DFT (r2SCAN) gives an interstitial O2 molecule in amorphous Ga-Zn oxide (Ga:Zn = 1:2) (at a site beside a void where it rests at charge 0 as a triplet O2 molecule, with O bonded to no metal, and O bonded to no metal, Fermi level at the conduction band minimum, against O2 gas) (remark: a learned potential made the glass; not checked against measurements, and a related check on crystals missed; without dispersion; one site in one model; includes a lasting rearrangement of the glass) an energy required to form the defect in charge state -2 of -0.95 eV. B3LYP-D4/C-PCM gives the cleavage of the Ge–Si bond by HF in water for the Ge(SiH3)F2-SiH3 cluster model of SiGe (extra explicit H2O: 3, etchant: 1 mol/L, pathway: direct, no adduct) (remark: this method missed its lab check; ωB97M-V's barriers for Ge and SiGe are far above those from measured etch rates) a Gibbs free energy increase at 25 °C between the two points that define the ωB97M-V barrier of 182.1 kJ mol⁻¹. DFT-PBEsol predicts that the open ledge with line direction [11-2] on the (111)-oriented surface of cobalt disilicide (fluorite structure, unreconstructed, terrace ending in a whole Si-Co-Si layer, one layer high, from the vicinal (375) surface with terraces 9.4 Å wide, second lowest-energy edge termination in PBEsol at midway chemical potentials, whose least coordinated atom is Si with 5 neighbours, stoichiometric, for the Co atom with 6 neighbours within 2.76 Å) has a displacement u⊥ from the bulk lattice site (normal to the vicinal plane, positive outwards) of 0.00 Å, an average change from bulk in the lengths of bonds to neighboring atoms of -0.4 % and an occupied d-band center relative to the Fermi level of -1.97 eV. r2SCAN ΔSCF gives a gold atom occupying a gallium lattice site in β-gallium sesquioxide (charge +2, on the Ga site with 6 O at 1.94 to 2.07 Å, atom: O with 2 Ga at 1.89 to 2.01 Å and 1 Au at 2.00 Å, 2.0 Å from the defect) (remark: such values missed their lab check) an initial-state component of the oxygen 1s XPS chemical shift, referenced to the same crystallographic site in the defect-free host of 2.07 eV. r2SCAN+rVV10 on rescaled rev-vdW-DF2 geometries gives F out-diffusion at the Mo(110) surface (the most weakly bound atom of an adsorbed layer of 5.3 F atoms/nm² (3 per cell), with the others left on the surface, from its most stable site 2.15 to 4.3 Å deep to that on the surface) (remark: not checked against measurements; the saddle leads to a state with another adatom moved) an overall ΔE‡ (no ZPE correction) of 0.76 eV. PBEsol on HSE06 geometries gives an yttrium interstitial in elemental silicon (charge +2, spin 1/2, about C3v symmetry, nucleus: Si with 4 Si at 2.35 to 2.36 Å, 6.11 Å from the atom with the most spin, mean of 6 alike) a net spin within the atom's Voronoi cell of 0.007 electrons. r2SCAN + Boltzmann transport with a constant relaxation time predicts that LaRhAs [I41md] (r2SCAN structure) (remark: this method missed its lab check on Hall coefficients for a constant mean free path; a component's sign depends on the scattering that is assumed) has an ordinary Hall effect (OHE) coefficient in a weak a-axis magnetic field at 295 K (negative for electrons) of 3.72 ×10⁻¹⁰ m³/C, an ordinary part of the weak-field Hall coefficient at 295 K for H//c (RH < 0 if electron-like) of -0.837 ×10⁻¹⁰ m³/C and an ordinary Hall coefficient R0 in the weak-field limit at 295 K, averaged over directions (negative for electron-like carriers) of 2.20 ×10⁻¹⁰ m³/C. ωB97M-V/SMD//B3LYP-D4 with no outer waters and a literature proton hydration energy gives the aqueous equilibrium [Co(C2H3N3)(H2O)5]²⁺ ⇌ [Co(C2H2N3)(H2O)5]⁺ + H⁺ (ligand, in any protonation state: 1,2,4-triazole) (remark: this method missed its lab check; the method's mean absolute error on like measurements is 4.1 log units) an acid dissociation exponent at 25 °C of 6.0 and a standard reaction free energy ΔG° at 25 °C of 34.1 kJ mol⁻¹. r2SCAN-D4//ωB97X-D3(BJ) gives the gas-phase silylation RhCl(PF3)2 + SiH2Cl2 → Rh(SiHCl2)(PF3)2 + HCl (remark: not checked against measurements) an enthalpy of the singlet transition state for step 1 of 2 relative to the separated reactants at 298 K of -93.2 kJ mol⁻¹. DFT (r2SCAN) predicts that an O atom (bonded to 2 In, 1 Ga and 1 Zn at 1.83 to 2.33 Å) in amorphous InGaZnO_x (In/Ga/Zn molar ratio 4/2/3) (undefected host, quenched structure no. 3) (remark: such values missed their lab check; a learned potential made the glass) has a C_Q (e²qQ/h) of ¹⁷O of -3.78 MHz and an electric field gradient asymmetry parameter of 0.22. scalar-relativistic r2SCAN predicts that an isolated system of one neutral selenium atom and one neutral tellurium atom (lowest-lying state found, unrestricted orbitals) has a net unpaired electron count at an internuclear distance of 0.3 Å of 2, a net unpaired electron count at an internuclear distance of 0.45 Å of 4, a net unpaired electron count at an internuclear distance of 0.5 Å of 4, a net unpaired electron count at an internuclear distance of 0.6 Å of 4, a net unpaired electron count at an internuclear distance of 0.7 Å of 2 and a net unpaired electron count at an internuclear distance of 0.8 Å of 2. HSE06 on r2SCAN+rVV10 geometries predicts that zinc blende GaN with Gd on 50% of the cation sites (stress-free, one quasi-random Ga24Gd24N48 cell) (remark: not checked against measurements; 4f levels left out) has a valence band top measured from that of the wurtzite phase, using anion alignment of 0.00 eV and a CBO with respect to the wurtzite phase (anion-aligned, positive if higher than in wurtzite) of -0.16 eV. hybrid DFT (HSE06) predicts that Si on N's site in beta-Si3N4 [P63/m] (charge 0, spin 1/2, on the N site with 3 Si at a mean 1.73 Å, about C3h symmetry, nucleus: Si with 3 N at 1.72 to 1.73 Å and 1 Si at 2.12 Å, 2.12 Å from the atom with the most spin, mean of 3 alike) (remark: this charge is never the stable one) has a net spin within the atom's Voronoi cell of 0.027 electrons, an integrated s spin density inside the atomic PAW sphere of -0.004 electrons, a p-projected spin magnetization within the atom's PAW sphere of -0.005 electrons and a d-projected spin magnetization within the atom's PAW sphere of 0.009 electrons. scalar-relativistic CCSD(T) gives an isolated pair of neutral Be and I atoms (lowest electronic state found, classical scattering by the repulsive part of the potential, by centre-of-mass energy) (remark: not checked against measurements) a transport cross-section σtr at E = 100 eV of 2.72 Å², a transport cross-section σtr at E = 300 eV of 1.43 Å² and a transport cross-section σtr at E = 1000 eV of 0.627 Å². HSE06 on r2SCAN geometries predicts that a Ga atom (bonded to 4 O; 2.54 Å from the defect) at an O vacancy (charge +2; the missing O was bonded to 2 In and 1 Ga; nearest metals In at 2.1 Å, Ga at 2.5 Å, In at 2.6 Å, In at 3.2 Å and In at 3.3 Å) in non-crystalline In-Ga oxide of metal composition In:Ga = 1:1 (remark: such values missed their lab check; a learned potential made the glass; includes a lasting rearrangement of the glass) has a gallium-71 quadrupolar coupling C_Q of -13.2 MHz. transition-state theory on rev-vdW-DF2//r2SCAN+rVV10 gives the reaction O-H* + HfCp(OMe)3 → O-Hf(C5H5)(OMe)2* + MeOH (HfCp(OMe)3 = (cyclopentadienyl)trimethoxohafnium) at a full inhibitor layer of bis(dimethylamino)dimethylsilane (bound by SiMe2(NMe2)2 + H* → SiC4H12N* + C2H7N; 2.1 per nm²) on amorphous SiO2 with 4.1 OH per 100 Å² of surface (in-plane cell area 1.45 nm², pressure of the gas 10 Pa) (remark: not checked against measurements; one patch of a glass that a learned potential made; the slab has a lower form; with estimated vibrations) a log10 of net reaction events per site per second at 150 °C, disregarding competing reactions of -8.6, a log10 of net reaction events per site per second at 250 °C, disregarding competing reactions of -8.1 and a log10 of net reaction events per site per second at 350 °C, disregarding competing reactions of -7.8. hybrid DFT (HSE06) predicts that wurtzite-type AlN with boron substituted on 2.08% of the cation sites (σ = 0, single SQS configuration, Al47BN48) has a static relative permittivity εr normal to c at constant strain of 7.82 and an ε∥(0) for E ∥ c at fixed strain of 9.22. rev-vdW-DF2 gives CH3C(CH2)CH2 adsorbed on Al/Ir-terminated IrAl(110) (remark: this method missed its lab check) an E_f (vs. CH4(g), H2(g)) of 2.46 eV. PBE0-D3(BJ)/SMD//B3LYP-D4 with no outer waters predicts that the ligand-exchange equilibrium [WO2(OH)2(H2O)2] + C6H6O ⇌ [WO2(C6H5O)(OH)(H2O)2] + H2O in water (ligand, in any protonation state: phenolate) (remark: not checked against measurements, and ωB97M-V/SMD's mean absolute error on binding constants is 8.1 log units) has a log K at 25 °C of -1.5. rev-vdW-DF2 predicts that Mo_5/ML-MoS2 (ML = monolayer) (best structure from the search, no reaction with the substrate) (remark: the same calculation in r2SCAN+rVV10 missed its lab check; rests on an intact structure that is metastable against reacting with the surface) has an Eb/n relative to isolated adatoms (positive = attractive) of 2.41 eV, a binding energy of one atom to the rest of the adsorbed cluster, relative to an isolated adatom (positive if bound) of 3.18 eV, an E/atom above the bulk metal of 2.65 eV, a cluster binding energy per atom with respect to atoms in vacuum (> 0 if bound) of 4.11 eV and a dissociation energy into adsorbed 3-atom and 2-atom clusters of 4.14 eV. HSE06 on r2SCAN+rVV10 geometries predicts that (Mg, Ti)-codoped w-AlN with Mg on 8.33% and Ti on 8.33% of cation sites ((0001) film, equibiaxial strain -2%, one SQS realization, cell contents Al40Mg4Ti4N48) (remark: this method missed its lab check) has a calculated bandgap (counting any defect levels) of 3.28 eV. HSE06 on r2SCAN geometries gives an O atom (bonded to 4 In; 2.53 Å from the defect) at interstitial H (charge -1; as H on metal; nearest metals In at 1.9 Å, In at 2.0 Å, In at 2.2 Å, Zn at 2.9 Å and In at 3.5 Å) in amorphous InGaZnO_x (In/Ga/Zn molar ratio 5/1/6) (remark: such values missed their lab check; a learned potential made the glass; usually not the lowest form at this charge; includes a lasting rearrangement of the glass) a C_Q (e²qQ/h) of ¹⁷O of 3.57 MHz. LAK predicts that interstitial O in a heterostructure of amorphous Al2O3 between TiN(001) electrodes (at interface 1, 1.9 Å away from the last atomic plane of the electrode, 8.6×10¹³ cm⁻²) (remark: one site in one model; the defect moves or rebonds away from this site) has an electrons donated by the defect to the electrode (Bader) of -1.26 and a Q_Bader(O) of -1.58 e. LC-ωPBE-D3(BJ)/SMD//B3LYP-D4 predicts that the rupture of the Al–O linkage of Al(OH)2(H2O)–OSi(OH)3 (a molecular model of aluminum silicate) on reaction with HBr in water (reactants plus 3 explicit H2O, preformed etchant complex conc. 1 M, incoming group attaches to the metal first) (remark: this method missed its lab check; the metal has fewer neighbors than in many solids, so may react far more easily than its film; the metal may hold too few waters; ωB97M-V's barriers on metals are below measured ones; forms with a further bridge, which can be much lower, were left out) has a ΔG‡ at 25 °C (maximum rise in G from the reactants or any prior minimum) of 58.8 kJ mol⁻¹ and a decadic logarithm of the Eyring–Polanyi rate per bond in s⁻¹ at 25 °C with the pre-formed etchant complex at 1 mol dm⁻³ of 2.5. B3LYP-D4/C-PCM predicts that the first transition state along the H3PO4-mediated Si–N hydrolysis pathway of an aqueous Si(OH)3-NHSi(OH)3 cluster representing Si3N4 (3 further explicit waters, etchant at 1 mol/L, associative path; at this point: Si-O forms) has a silicon–nitrogen separation along the bond to the leaving group of 1.887 Å, an imaginary frequency (absolute value) of 136 cm-1, a length of the forming Si–O bond of 2.332 Å and a bond angle between the attacking and departing groups of 178 °. optB88-vdW//r2SCAN+rVV10 gives the reaction O-H* + Hf(NO3)4 → O-Hf(NO3)3* + HNO3 on Cu2O(100) slab with 5.6 bridge-bonded OH per nm² (native Cu oxide model) (simulation cell cross-section 1.43 nm²) (remark: r2SCAN+rVV10 missed its lab check on barriers) a ΔE‡ (from the adsorbed state) of 0.46 eV and an apparent barrier (transition state vs. separated reactants) of -1.26 eV. a collision-limit estimate on PBE0-D3(BJ) gives the gas-phase reaction Sb(NH2)3 → Sb(NH2)2 + NH2 (remark: not checked against measurements) a log₁₀ of the upper-bound high-pressure-limit rate coefficient in s⁻¹ at 200 °C of -12.3, a log₁₀ of the upper-bound high-pressure-limit rate coefficient in s⁻¹ at 300 °C of -6.9 and a log₁₀ of the upper-bound high-pressure-limit rate coefficient in s⁻¹ at 400 °C of -3.2. rev-vdW-DF2 with HSE06 band edges gives B on Al's site in InAl7N8 [Cm] (an ordered alloy, on the 4b site with 4 N neighbours at a mean 1.89 Å, with the pure elements as reservoirs) (remark: not checked against measurements) an E_form (EF at midgap) of 2.12 eV and a lowest-formation-energy charge state at midgap of 0.00 e. r2SCAN-D4//ωB97X-D3(BJ) predicts that the gas-phase dissociative ionization e⁻ + CF2ClBr → CF2Br⁺ + Cl + 2 e⁻ has a thermochemical threshold at 0 K of 11.72 eV. LAK predicts that cubic YPd3S4 [Pm-3n] (cell and coordinates from the r²SCAN meta-GGA) has a ⟨vF⟩ of 3.53 ×10⁵ m/s. ωB97M-V//ωB97X-D3(BJ) predicts that the gas-phase ion-pair formation e⁻ + PhNHMe → C7H8N⁺ (SMILES C[N]c1ccccc1) + H⁻ + e⁻ (parent molecule: N-methylaniline) (remark: not checked against measurements) has a thermochemical threshold at 0 K of 10.62 eV. HSE06 ΔSCF on r2SCAN+rVV10 geometries gives a C atom (bonded to 3 H and Zn; one of 2 alike) of intact adsorbed ZnMe2 on a-InGaZnO4 functionalized with OH at 6.9 groups/nm² (at a coverage of 0.86/nm²) (remark: its lab check passed, but had no case like this; one small patch, and a learned potential made the glass; the surface is metastable, as it has a lower form) a C 1s core ionization energy (relative to the vacuum level of the surface with no adsorbate, calibrated using one experimental peak) of 288.11 eV.